First-principles data

Q: What does HSE06 on r2SCAN geometries give for an O atom (bonded to 2 In and 1 Zn; 3.67 Å from the defect) at an O vacancy holding one H (charge -1; as H on metal; the missing O was bonded to 1 In, 1 Ga and 1 Zn; nearest metals Ga at 1.4 Å, In at 1.7 Å, Zn at 2.2 Å, Zn at 3.3 Å and In at 3.5 Å) in amorphous InGaZnO4 (a-InGaZnO4) (remark: such values missed their lab check; a learned potential made the glass; metals trap two of the electrons, and in HSE06 such forms are almost never as stable as charge +1)?
A: The quadrupole coupling C_Q of ¹⁷O is 4.82 MHz.